DFT results

According to r²SCAN ΔSCF on r²SCAN+rVV10 geometries, a C atom (in a molecule with no bond to the surface; bonded to H and 2 N; C-N 1.33 Å) of intact adsorbed 1,2,4-triazole on α-cristobalite SiO2(101) with 4.9 single silanols per nm² (coverage 0.61 per nm²) (remark: not checked against measurements) has a core-level C 1s binding-energy shift (relative to C bonded to H and 2 N in gaseous triazole, 1.32 and 1.34 Å from its heavy neighbours) of 0.21 eV, an initial-state part of the C 1s shift (relative to C bonded to H and 2 N in gaseous triazole, 1.32 and 1.34 Å from its heavy neighbours) of 1.06 eV and a final-state (screening) part of the C 1s shift (relative to C bonded to H and 2 N in gaseous triazole, 1.32 and 1.34 Å from its heavy neighbours) of -0.85 eV.